Computed values

Compound & Symmetry & Theory & Result \\
\hline
La2InGaO6 & R-3 & DFT (r2SCAN) & frequency of the highest optical mode at Γ in the computed cell 679.7 cm^-1 \\
LaCo$_{2}$BSi & I4mm & PET-OMat-S (machine-learned potential) & frequency of the highest optical mode at Γ in the computed cell 579.0 cm^-1 \\
CaGa2O4 & Fd-3m & DFT (r2SCAN) & frequency of the highest optical mode at Γ in the computed cell 709.2 cm^-1 \\
Mg$_{5}$CdHfO$_{8}$ & Immm & DFT (r2SCAN) & frequency of the highest optical mode at Γ in the computed cell 672.2 cm^-1; alloy formation enthalpy from the Fm$\bar{3}$m parent compounds Mg$_{6}$HfO$_{8}$ and Cd$_{6}$HfO$_{8}$ 33.10 meV/atom \\